Simulation summary

At the DD-PBE0 on HSE06 geometries level, O<sub>N</sub>-V<sub>Al</sub> in wurtzite AlN (charge 0, spin 1, about Cs symmetry, nucleus: Al with 4 N at 1.82 to 1.92 Å, 3.14 Å from the atom with the most spin, mean of 2 alike) (remark: the isotropic part lacks core polarization) shows an isotropic hyperfine parameter a for ²⁷Al of -4.67 MHz and a ²⁷Al dipolar hyperfine coupling b (A<sub>∥</sub> = a<sub>iso</sub> + 2b) of -0.24 MHz.